Simulation summary

Q: What does r2SCAN+rVV10 give for RbPbCl3 (R-3, rhombohedral)?
A: The E_form is -1.76 eV per atom.

Task: estimate the r2SCAN+rVV10 result for C22H36N4O12 (P-1, triclinic).
Answer: E_form -0.44 eV per atom

Task: estimate the r²SCAN result for Sr3CaSn4O12 (Pm, monoclinic).
Answer: E_form -2.48 eV per atom

Task: estimate the r2SCAN+rVV10 result for Cs2HgCl4 (Pnma, orthorhombic).
Answer: E_form -1.73 eV per atom

Q: What does r²SCAN give for Co2P (Fm-3m, cubic)?
A: The E_form is -0.46 eV per atom.
As measured, Co2P (Pnma) has a formation enthalpy of -45 kcal/mol, or -0.65 eV/atom (298 K).

Q: What does r²SCAN give for pyrite-type PdSb2?
A: The E_form is -0.34 eV per atom.

Q: What does r²SCAN give for Ba2CuGa5 (Cmcm, orthorhombic)?
A: The E_form is -0.39 eV per atom.

Task: estimate the r2SCAN+U result for Sr6Fe5O15 (P1, triclinic).
Answer: E_form -2.29 eV per atom

Task: estimate the r²SCAN result for La2PtZn3 (Pmm2, orthorhombic).
Answer: E_form -0.67 eV per atom

Task: estimate the r²SCAN result for HfPdSb (Pnma, orthorhombic).
Answer: E_form -0.62 eV per atom

Task: estimate the r²SCAN result for CdRuTeO6 (P-31c, trigonal).
Answer: E_form -1.18 eV per atom

Q: What does r²SCAN give for Ir3Au2In8 (Cmmm, orthorhombic)?
A: The E_form is -0.26 eV per atom.

Task: estimate the r2SCAN+rVV10 result for Y8CTe3Se3 (R-3m, rhombohedral).
Answer: E_form -1.51 eV per atom

Q: What does r2SCAN+U give for Sr2AlMoO6 (I4/mmm, tetragonal)?
A: The E_form is -2.98 eV per atom.

Q: What does r2SCAN+rVV10 give for C5H6ClN3 (P21/c)?
A: The E_form is -0.04 eV per atom.

Task: estimate the r²SCAN result for Sc8MnZn2 (C2/m).
Answer: E_form -0.12 eV per atom

Q: What does r²SCAN give for NbNiRhZn (I-4m2, tetragonal)?
A: The E_form is -0.40 eV per atom.

Q: What does r2SCAN+rVV10 give for Cs3Au3Bi2 (R-3m, rhombohedral)?
A: The E_form is -0.45 eV per atom.

Q: What does r²SCAN give for Sr3CaAl8 (P3m1, trigonal)?
A: The E_form is -0.28 eV per atom.

Task: estimate the r²SCAN result for NaMgHgF5 (C2/c).
Answer: E_form -2.71 eV per atom

Task: estimate the r²SCAN result for Ba3(BO3)2 (C2/m, monoclinic).
Answer: E_form -3.00 eV per atom

Task: estimate the r2SCAN+rVV10 result for Y4SnBi3 (Pm-3m, cubic).
Answer: E_form -1.02 eV per atom

Task: estimate the r²SCAN result for Fr2AmO2F4 (C2/m, monoclinic).
Answer: E_form -2.83 eV per atom

Q: What does r²SCAN give for La2PuS5 (Pnma, orthorhombic)?
A: The E_form is -2.30 eV per atom.